DFT results

## SiH$_2$Cl$_2$ on fluorinated anatase TiO$_2$(001) exposing 4.7 terminal F per 100 Å², undissociated, 0.78 molecules/nm²
r²SCAN+rVV10 results
remark: partly dissociated, with a bond stretched by over 18%; the real surface's reconstruction is left out; at best metastable, as a reacted form is lower in r2SCAN+rVV10
shortest bond from adsorbate Cl to surface Ti: 2.36 angstrom
shortest bond from adsorbate H to surface Ti: 2.03 angstrom
shortest bond from adsorbate Si to surface O: 1.67 angstrom
largest change in Si–Cl bond distance upon adsorption: 0.512 angstrom
largest change in Si–H bond distance upon adsorption: 0.087 angstrom